Calculated properties

CsHf12Sb6P6Te3 in P31m; r2SCAN+rVV10, with faces that a learned potential relaxed and DFT didn't; formation energy of a 5 nm nanoparticle from MLIP-relaxed slabs (no DFT relaxation) -0.898 eV/atom
intermetallic Zr$_2$Bi in I4/mmm; r2SCAN+rVV10; formation energy per atom -0.44 eV/atom
Sc2Ga5AlO12 in P21; DFT (r2SCAN); calculated density 5.12 g/cm³; cohesion energy 5.65 eV/atom
Pb2Mn3O8 in C2/m; r2SCAN+U, with faces that a learned potential relaxed and DFT didn't; formation energy of a 5 nm nanoparticle from MLIP-relaxed slabs (no DFT relaxation) -1.657 eV/atom
Ag3Si4H4I3 in P-1; DFT (r2SCAN); magnetization M 0.00 Bohr magnetons per atom
Ni3AuGe4 in Pm; DFT (r2SCAN); calculated density 9.25 g/cm³; energy above the convex hull of competing phases 70 meV per atom; cohesion energy 4.24 eV/atom; density of states at the Fermi energy 0.41 per eV per atom
MgSiB$_2$ in P4$_2$/mmc, (211) surface; DFT (r2SCAN); WF 3.13 eV
Ba$_9$MnSn$_9$Ge$_8$ (barium manganese tin germanide) in R3m; DFT (r2SCAN) (remark: the magnetic order is undecided); magnetization M 0.19 Bohr magnetons per atom
gamma-aluminum oxyhydroxide in Cmc2$_1$; hybrid DFT (HSE06); calculated lowest direct bandgap 7.34 eV
Hf2TiO6 in Cc; hybrid DFT (HSE06); calculated lowest direct bandgap 4.97 eV; calculated E$_g$^SOC 4.90 eV
Cs$_{15}$KLi$_{16}$Co$_7$O$_{28}$(CO$_4$) in P1; r2SCAN+U; maximum atomic magnetic moment μ$_{max}$ 2.96 μ_B; saturation magnetic polarisation J$_s$ 0.05 T; ferromagnetic stabilization energy relative to the lowest competing magnetic order -5 meV per magnetic atom
intermetallic Ir$_2$FeAl in Fm-3m; DFT (r2SCAN); magnetization M 1.14 Bohr magnetons per atom